Relaxed structures from a DFT study of interstitial V at the Frank partial of interstitial type in Si (Fd-3m)

They can include metastable forms and reference structures, such as a clean host or a free molecule. Learned potentials proposed many of the starting structures, and made any amorphous part.

The defect in the dipole's cell (Si624V, charge -1, net moment 2 μB), relaxed in r2SCAN:
625
Lattice="20.0514 -20.3168 -0.0005 20.2121 20.3168 -0.0013 0 0 15.3992" pbc="T T T"
Si 25.35 -12.399 0.014
Si 25.37 -10.058 0.046
Si 18.645 -9.759 0.017
Si 14.112 -9.155 0.006
Si 20.896 -9.008 0.032
Si 14.139 -6.764 0.04
Si 23.306 5.944 0.028
Si 18.806 9.019 0.029
Si 21.052 9.777 0.004
Si 14.353 12.378 0.024
Si 27.655 -9.538 0.086
Si 27.667 -7.162 0.097
Si 20.931 -6.656 0.065
Si 29.953 -6.671 0.085
Si 23.213 -5.963 0.08
Si 16.372 -5.897 0.059
Si 23.264 -3.582 0.111
Si 16.388 -3.518 0.104
Si 25.557 -2.864 0.14
Si 11.81 -2.806 0.114
Si 18.663 -2.739 0.106
Si 18.671 -0.367 0.149
Si 20.92 0.387 0.12
Si 21.003 2.759 0.085
Si 27.775 3.033 0.053
Si 16.448 3.599 0.117
Si 23.265 3.566 0.06
Si 16.497 5.973 0.083
Si 9.777 6.554 0.12
Si 18.773 6.669 0.058
Si 12.046 7.122 0.105
Si 12.049 9.498 0.088
Si 14.332 10.037 0.051
Si 29.962 -4.323 0.164
Si 25.387 -0.427 0.168
Si 14.164 2.887 0.152
Si 9.754 4.159 0.168
Si 14.178 0.47 0.264
Si 11.918 -0.294 0.418
Si 27.447 0.677 0.577
Si 8.307 -1.335 1.478
Si 6.02 -1.134 1.607
Si 33.721 -1.158 1.744
V 29.271 -0.584 1.746
Si 5.951 1.126 1.663
Si 33.55 1.099 1.713
Si 31.221 1.266 1.694
Si 22.096 18.352 1.746
Si 19.733 -19.147 1.776
Si 6.402 -4.762 1.843
Si 8.519 -3.63 1.841
Si 35.845 -1.957 1.79
Si 3.841 1.957 1.753
Si 37.793 1.975 1.771
Si 22.142 16.011 1.842
Si 19.95 19.159 1.774
Si 24.11 -16.061 1.875
Si 17.546 -15.998 1.858
Si 19.742 -15.202 1.868
Si 26.438 -13.255 1.938
Si 13.054 -13.216 1.879
Si 19.746 -12.87 1.903
Si 15.242 -12.236 1.897
Si 21.983 -12.14 1.919
Si 15.264 -9.874 1.928
Si 10.81 -9.55 1.892
Si 17.495 -9.019 1.944
Si 10.87 -7.179 1.886
Si 33.349 -4.768 1.922
Si 35.637 -4.262 1.887
Si 31.138 3.619 1.861
Si 26.599 3.85 1.931
Si 6.355 4.739 1.897
Si 33.27 4.764 1.856
Si 26.657 6.217 1.909
Si 28.825 7.262 1.882
Si 22.199 9.046 1.933
Si 28.894 9.625 1.885
Si 24.425 9.91 1.914
Si 17.72 12.148 1.921
Si 24.443 12.263 1.885
Si 19.952 12.884 1.897
Si 26.631 13.229 1.865
Si 19.949 15.216 1.864
Si 28.744 -10.452 2.016
Si 22.016 -9.802 1.953
Si 24.294 -9.172 1.971
Si 31.021 -7.546 2.026
Si 24.341 -6.803 1.996
Si 17.522 -6.657 1.98
Si 26.624 -6.171 2.012
Si 12.986 -6.017 1.968
Si 19.785 -5.883 1.992
Si 26.753 -3.753 2.023
Si 12.979 -3.586 2.029
Si 19.82 -3.521 2.027
Si 29.071 -3.132 2.028
Si 22.106 -2.784 2.033
Si 15.237 -2.733 2.038
Si 22.017 -0.408 2.047
Si 24.224 0.388 2.044
Si 17.589 2.798 2.045
Si 24.409 2.796 1.984
Si 19.871 3.535 2.019
Si 19.913 5.898 1.986
Si 13.111 6.194 2.034
Si 22.17 6.686 1.963
Si 15.391 6.816 2.007
Si 8.692 7.488 2.03
Si 15.419 9.178 1.978
Si 17.693 9.813 1.953
Si 10.968 10.406 2.019
Si 13.268 13.225 1.952
Si 17.566 0.423 2.101
Si 10.789 3.153 2.128
Si 13.07 3.791 2.069
Si 15.306 -0.34 2.163
Si 10.878 0.718 2.421
Si 27.464 0.81 3.121
Si 8.828 -0.063 3.341
Si 5.041 -1.924 3.553
Si 7.149 1.597 3.583
Si 34.614 1.922 3.616
Si 20.749 -18.342 3.702
Si 32.615 -1.645 3.717
Si 2.887 -1.155 3.662
Si 36.857 -1.149 3.704
Si 30.985 0.041 3.693
Si 2.837 1.157 3.677
Si 36.781 1.165 3.682
Si 18.943 18.354 3.703
Si 20.82 -15.999 3.788
Si 23.038 -15.261 3.802
Si 16.444 -15.231 3.785
Si 16.416 -12.906 3.817
Si 23.072 -12.948 3.84
Si 18.633 -12.096 3.831
Si 11.956 -10.214 3.818
Si 7.589 -7.693 3.799
Si 9.72 -6.531 3.804
Si 5.196 -4.213 3.76
Si 9.743 -4.144 3.789
Si 27.796 3.086 3.793
Si 7.439 3.882 3.819
Si 29.946 4.228 3.782
Si 34.484 4.22 3.772
Si 29.98 6.601 3.8
Si 32.112 7.743 3.803
Si 27.747 10.263 3.817
Si 21.063 12.117 3.826
Si 16.629 12.948 3.845
Si 23.275 12.93 3.808
Si 23.238 15.25 3.772
Si 16.66 15.262 3.812
Si 18.872 16.01 3.786
Si 25.353 -12.392 3.863
Si 25.376 -10.048 3.893
Si 18.651 -9.752 3.865
Si 27.661 -9.52 3.933
Si 14.114 -9.152 3.855
Si 20.904 -8.999 3.88
Si 27.673 -7.137 3.936
Si 14.141 -6.761 3.889
Si 20.946 -6.644 3.91
Si 16.376 -5.894 3.908
Si 23.233 -5.947 3.919
Si 32.271 -3.927 3.858
Si 23.311 -3.56 3.941
Si 25.624 -2.829 3.926
Si 25.5 -0.379 3.878
Si 21.023 2.756 3.946
Si 23.29 3.554 3.926
Si 23.319 5.934 3.891
Si 16.497 5.975 3.935
Si 18.775 6.669 3.911
Si 25.54 6.839 3.881
Si 18.806 9.02 3.88
Si 25.578 9.217 3.852
Si 12.048 9.499 3.942
Si 21.053 9.777 3.858
Si 14.332 10.037 3.903
Si 14.353 12.377 3.876
Si 29.949 -6.596 3.961
Si 29.958 -4.215 3.968
Si 16.394 -3.516 3.955
Si 11.809 -2.806 3.965
Si 18.671 -2.737 3.957
Si 18.705 -0.366 4.021
Si 20.971 0.384 4.006
Si 14.165 2.889 4.003
Si 16.45 3.6 3.971
Si 9.753 4.16 4.018
Si 9.776 6.555 3.971
Si 12.044 7.124 3.957
Si 28.831 -0.78 4.14
Si 14.177 0.471 4.117
Si 11.917 -0.294 4.27
Si 8.303 -1.334 5.327
Si 6.016 -1.133 5.455
Si 5.946 1.127 5.513
Si 31.488 1.395 5.539
Si 19.732 -19.144 5.623
Si 35.915 -1.968 5.65
Si 33.822 -1.133 5.615
Si 33.755 1.134 5.581
Si 3.834 1.958 5.603
Si 37.792 1.978 5.619
Si 22.093 18.356 5.597
Si 19.946 19.162 5.626
Si 24.109 -16.059 5.724
Si 17.542 -15.995 5.706
Si 19.74 -15.203 5.717
Si 13.069 -13.195 5.728
Si 15.254 -12.222 5.746
Si 10.809 -9.563 5.744
Si 10.87 -7.188 5.738
Si 6.401 -4.761 5.694
Si 35.649 -4.264 5.742
Si 8.518 -3.629 5.691
Si 31.162 3.689 5.703
Si 6.354 4.741 5.746
Si 33.291 4.795 5.704
Si 28.831 7.226 5.741
Si 28.894 9.6 5.742
Si 24.443 12.264 5.739
Si 19.95 12.886 5.747
Si 26.631 13.23 5.718
Si 19.949 15.217 5.714
Si 22.14 16.016 5.691
Si 26.438 -13.251 5.787
Si 19.744 -12.87 5.752
Si 21.981 -12.142 5.767
Si 15.271 -9.864 5.776
Si 22.012 -9.806 5.802
Si 24.289 -9.179 5.819
Si 17.503 -9.011 5.793
Si 24.323 -6.814 5.845
Si 17.532 -6.648 5.827
Si 12.985 -6.021 5.818
Si 19.799 -5.874 5.838
Si 33.359 -4.766 5.777
Si 24.465 2.774 5.846
Si 26.709 3.633 5.831
Si 19.917 5.896 5.837
Si 26.713 6.066 5.794
Si 22.176 6.679 5.818
Si 22.202 9.041 5.786
Si 15.419 9.178 5.829
Si 17.692 9.814 5.802
Si 24.426 9.911 5.774
Si 17.719 12.149 5.771
Si 13.273 13.229 5.805
Si 28.744 -10.443 5.863
Si 31.022 -7.526 5.879
Si 26.604 -6.193 5.861
Si 26.655 -3.778 5.888
Si 12.98 -3.589 5.879
Si 19.844 -3.509 5.869
Si 22.143 -2.779 5.87
Si 15.238 -2.734 5.887
Si 22.189 -0.402 5.898
Si 24.478 0.383 5.901
Si 17.595 2.796 5.896
Si 19.879 3.532 5.871
Si 13.068 3.791 5.918
Si 13.11 6.194 5.884
Si 15.39 6.817 5.857
Si 8.691 7.494 5.879
Si 10.966 10.419 5.869
Si 28.973 -3.321 6.031
Si 15.308 -0.342 6.013
Si 17.571 0.421 5.952
Si 10.787 3.153 5.977
Si 10.874 0.718 6.27
Si 29.01 -0.964 6.482
Si 8.824 -0.062 7.189
Si 30.963 0.028 7.35
Si 5.039 -1.922 7.402
Si 7.145 1.598 7.432
Si 32.628 -1.623 7.529
Si 2.885 -1.152 7.512
Si 2.83 1.16 7.529
Si 34.693 1.945 7.515
Si 20.74 -18.341 7.558
Si 20.817 -15.999 7.638
Si 16.449 -15.223 7.638
Si 5.194 -4.21 7.609
Si 9.742 -4.147 7.638
Si 36.878 -1.147 7.577
Si 36.837 1.167 7.563
Si 34.491 4.237 7.63
Si 27.802 12.617 7.646
Si 23.236 15.255 7.62
Si 18.876 16.01 7.639
Si 18.959 18.353 7.568
Si 23.036 -15.262 7.652
Si 16.42 -12.901 7.669
Si 23.071 -12.949 7.69
Si 25.352 -12.393 7.713
Si 18.635 -12.096 7.681
Si 11.955 -10.226 7.671
Si 25.373 -10.05 7.744
Si 18.648 -9.754 7.715
Si 14.113 -9.156 7.705
Si 20.899 -9.007 7.73
Si 14.143 -6.764 7.738
Si 9.72 -6.535 7.653
Si 32.279 -3.908 7.702
Si 7.437 3.883 7.668
Si 29.95 4.173 7.655
Si 23.331 5.918 7.74
Si 29.977 6.563 7.66
Si 25.563 6.794 7.721
Si 32.11 7.726 7.657
Si 18.805 9.019 7.728
Si 25.589 9.189 7.693
Si 21.051 9.778 7.705
Si 27.749 10.255 7.667
Si 21.063 12.118 7.674
Si 14.354 12.378 7.728
Si 16.63 12.947 7.697
Si 23.272 12.936 7.655
Si 16.665 15.26 7.667
Si 27.659 -9.523 7.784
Si 27.668 -7.139 7.793
Si 20.934 -6.655 7.762
Si 29.954 -6.635 7.846
Si 23.215 -5.969 7.774
Si 16.379 -5.894 7.756
Si 23.265 -3.591 7.804
Si 16.4 -3.515 7.8
Si 25.555 -2.889 7.824
Si 11.809 -2.808 7.814
Si 18.682 -2.737 7.799
Si 21.026 0.377 7.827
Si 21.042 2.75 7.791
Si 27.898 2.815 7.762
Si 14.164 2.885 7.849
Si 23.315 3.537 7.777
Si 16.448 3.599 7.816
Si 16.497 5.973 7.782
Si 9.774 6.557 7.819
Si 18.773 6.669 7.757
Si 12.042 7.126 7.805
Si 12.047 9.503 7.791
Si 14.331 10.038 7.753
Si 29.982 -4.267 7.927
Si 25.55 -0.465 7.892
Si 18.739 -0.366 7.851
Si 9.751 4.162 7.867
Si 14.173 0.468 7.962
Si 11.914 -0.296 8.117
Si 27.81 0.283 8.114
Si 8.301 -1.334 9.176
Si 6.015 -1.132 9.305
Si 31.407 1.325 9.319
Si 5.942 1.128 9.363
Si 33.693 1.132 9.401
Si 19.744 -19.143 9.495
Si 6.4 -4.761 9.541
Si 8.517 -3.629 9.539
Si 35.885 -1.963 9.501
Si 33.783 -1.129 9.462
Si 3.83 1.957 9.456
Si 37.808 1.981 9.503
Si 22.142 16.019 9.54
Si 22.102 18.359 9.453
Si 19.958 19.163 9.487
Si 24.108 -16.06 9.575
Si 17.544 -15.992 9.561
Si 19.741 -15.202 9.569
Si 26.436 -13.253 9.637
Si 13.064 -13.208 9.582
Si 19.744 -12.87 9.604
Si 15.249 -12.23 9.598
Si 21.981 -12.144 9.619
Si 15.267 -9.87 9.628
Si 10.809 -9.567 9.594
Si 17.498 -9.017 9.643
Si 10.871 -7.191 9.586
Si 33.355 -4.759 9.624
Si 35.647 -4.263 9.593
Si 31.169 3.637 9.561
Si 6.353 4.739 9.596
Si 33.286 4.779 9.566
Si 26.719 6.039 9.647
Si 28.831 7.213 9.594
Si 22.2 9.041 9.629
Si 28.895 9.591 9.591
Si 24.425 9.908 9.604
Si 17.722 12.147 9.621
Si 24.442 12.263 9.578
Si 19.951 12.886 9.596
Si 26.629 13.231 9.564
Si 19.953 15.217 9.564
Si 28.743 -10.448 9.715
Si 22.009 -9.808 9.653
Si 24.287 -9.184 9.672
Si 24.316 -6.82 9.7
Si 17.524 -6.655 9.678
Si 26.599 -6.207 9.724
Si 12.986 -6.023 9.666
Si 19.788 -5.882 9.69
Si 12.981 -3.59 9.726
Si 19.826 -3.518 9.724
Si 22.115 -2.79 9.733
Si 15.241 -2.735 9.732
Si 24.465 2.747 9.707
Si 17.594 2.795 9.738
Si 19.878 3.53 9.709
Si 26.727 3.589 9.694
Si 19.916 5.894 9.68
Si 13.11 6.188 9.728
Si 22.174 6.679 9.656
Si 15.389 6.814 9.704
Si 8.69 7.491 9.729
Si 15.42 9.174 9.676
Si 17.692 9.813 9.65
Si 10.968 10.403 9.728
Si 13.271 13.232 9.655
Si 31.025 -7.547 9.752
Si 26.636 -3.797 9.756
Si 22.14 -0.413 9.773
Si 17.578 0.419 9.781
Si 24.41 0.351 9.801
Si 10.786 3.152 9.824
Si 13.067 3.787 9.764
Si 28.919 -3.18 9.851
Si 15.312 -0.343 9.851
Si 10.873 0.718 10.117
Si 28.811 -0.734 10.218
Si 8.825 -0.062 11.037
Si 30.85 0.035 11.17
Si 5.044 -1.921 11.255
Si 7.146 1.597 11.279
Si 20.748 -18.342 11.423
Si 32.547 -1.616 11.354
Si 2.89 -1.154 11.369
Si 36.866 -1.148 11.421
Si 2.837 1.158 11.389
Si 36.78 1.165 11.413
Si 34.614 1.923 11.363
Si 18.949 18.353 11.416
Si 20.819 -15.999 11.49
Si 23.037 -15.262 11.503
Si 16.444 -15.232 11.492
Si 16.413 -12.908 11.521
Si 23.071 -12.949 11.541
Si 18.63 -12.101 11.532
Si 11.953 -10.229 11.522
Si 9.72 -6.533 11.5
Si 5.195 -4.21 11.458
Si 9.743 -4.146 11.485
Si 32.263 -3.906 11.545
Si 7.437 3.881 11.517
Si 29.944 4.152 11.508
Si 34.485 4.222 11.487
Si 29.98 6.549 11.512
Si 25.545 6.819 11.544
Si 32.107 7.722 11.508
Si 25.581 9.205 11.526
Si 21.049 9.779 11.55
Si 27.747 10.258 11.51
Si 21.062 12.118 11.521
Si 27.802 12.62 11.491
Si 16.634 12.945 11.545
Si 23.271 12.938 11.497
Si 16.668 15.258 11.515
Si 23.236 15.256 11.467
Si 18.877 16.01 11.487
Si 25.352 -12.395 11.564
Si 25.373 -10.052 11.596
Si 18.643 -9.76 11.566
Si 27.66 -9.529 11.637
Si 14.111 -9.159 11.555
Si 20.894 -9.013 11.581
Si 27.662 -7.147 11.649
Si 14.139 -6.766 11.589
Si 20.926 -6.661 11.614
Si 23.206 -5.976 11.629
Si 16.374 -5.898 11.607
Si 21.021 2.752 11.636
Si 23.291 3.545 11.612
Si 23.319 5.925 11.581
Si 16.495 5.972 11.629
Si 18.771 6.669 11.602
Si 18.804 9.019 11.575
Si 12.054 9.479 11.637
Si 14.334 10.032 11.6
Si 14.359 12.373 11.572
Si 29.934 -6.59 11.674
Si 29.948 -4.189 11.741
Si 23.249 -3.6 11.661
Si 16.39 -3.519 11.652
Si 25.536 -2.897 11.691
Si 11.81 -2.808 11.661
Si 18.667 -2.74 11.653
Si 18.7 -0.368 11.7
Si 20.966 0.38 11.675
Si 27.87 2.819 11.666
Si 14.162 2.886 11.696
Si 16.446 3.599 11.661
Si 9.752 4.158 11.716
Si 9.775 6.552 11.669
Si 12.047 7.11 11.653
Si 25.495 -0.474 11.785
Si 14.175 0.468 11.804
Si 11.916 -0.296 11.961
Si 27.739 0.281 12.098
Si 8.308 -1.333 13.026
Si 6.022 -1.133 13.157
Si 5.953 1.127 13.215
Si 31.292 1.291 13.201
Si 19.719 -19.146 13.342
Si 35.854 -1.959 13.334
Si 33.737 -1.146 13.286
Si 33.6 1.116 13.259
Si 3.844 1.957 13.307
Si 37.774 1.974 13.349
Si 22.096 18.354 13.303
Si 19.949 19.16 13.336
Si 24.11 -16.06 13.425
Si 17.542 -15.999 13.411
Si 19.739 -15.206 13.419
Si 13.059 -13.214 13.433
Si 15.244 -12.234 13.449
Si 10.808 -9.562 13.442
Si 10.869 -7.187 13.435
Si 6.402 -4.759 13.39
Si 35.644 -4.263 13.433
Si 8.52 -3.628 13.388
Si 31.152 3.624 13.424
Si 6.355 4.738 13.447
Si 33.276 4.769 13.418
Si 28.828 7.226 13.435
Si 28.893 9.601 13.436
Si 24.416 9.926 13.44
Si 24.439 12.275 13.42
Si 19.952 12.884 13.447
Si 26.63 13.234 13.41
Si 19.951 15.215 13.415
Si 22.143 16.013 13.392
Si 26.437 -13.255 13.488
Si 19.741 -12.874 13.454
Si 21.978 -12.147 13.469
Si 15.264 -9.873 13.478
Si 22.006 -9.812 13.503
Si 24.283 -9.188 13.523
Si 17.495 -9.02 13.494
Si 17.521 -6.657 13.529
Si 12.984 -6.022 13.516
Si 19.784 -5.884 13.542
Si 33.358 -4.772 13.46
Si 24.422 2.775 13.546
Si 26.652 3.699 13.501
Si 19.908 5.899 13.528
Si 26.686 6.111 13.475
Si 22.164 6.687 13.5
Si 22.196 9.047 13.475
Si 15.421 9.175 13.527
Si 17.694 9.812 13.501
Si 17.721 12.146 13.472
Si 13.272 13.222 13.492
Si 28.744 -10.454 13.565
Si 31.027 -7.563 13.557
Si 24.312 -6.825 13.553
Si 26.594 -6.216 13.579
Si 26.63 -3.807 13.612
Si 12.977 -3.589 13.577
Si 19.817 -3.521 13.576
Si 22.103 -2.788 13.587
Si 15.235 -2.735 13.584
Si 22.069 -0.41 13.611
Si 17.552 0.421 13.631
Si 24.305 0.376 13.625
Si 17.584 2.797 13.587
Si 19.865 3.536 13.556
Si 13.07 3.787 13.616
Si 13.112 6.188 13.583
Si 15.391 6.814 13.555
Si 8.691 7.486 13.579
Si 10.97 10.392 13.553
Si 28.92 -3.223 13.727
Si 15.296 -0.342 13.702
Si 10.789 3.152 13.675
Si 10.88 0.717 13.967
Si 28.749 -0.815 14.268
Si 8.832 -0.064 14.889
Si 5.046 -1.925 15.103
Si 30.844 -0.091 15.063
Si 7.155 1.597 15.132
Si 32.562 -1.682 15.203
Si 2.893 -1.156 15.214
Si 2.839 1.156 15.23
Si 34.564 1.909 15.211
Si 20.751 -18.343 15.258
Si 20.82 -16.001 15.339
Si 16.442 -15.237 15.339
Si 7.588 -7.689 15.341
Si 9.72 -6.529 15.35
Si 5.197 -4.214 15.308
Si 9.742 -4.143 15.336
Si 36.838 -1.152 15.262
Si 36.744 1.161 15.261
Si 34.482 4.212 15.333
Si 23.239 15.249 15.32
Si 18.871 16.01 15.336
Si 18.929 18.354 15.26
Si 23.037 -15.264 15.353
Si 23.069 -12.951 15.391
Si 16.411 -12.911 15.37
Si 18.628 -12.102 15.382
Si 11.954 -10.219 15.37
Si 32.258 -3.966 15.381
Si 7.44 3.882 15.368
Si 29.933 4.198 15.352
Si 29.979 6.583 15.36
Si 25.515 6.877 15.376
Si 32.108 7.736 15.355
Si 25.566 9.244 15.366
Si 27.744 10.27 15.356
Si 21.064 12.117 15.373
Si 16.629 12.948 15.394
Si 23.276 12.929 15.353
Si 16.659 15.262 15.363
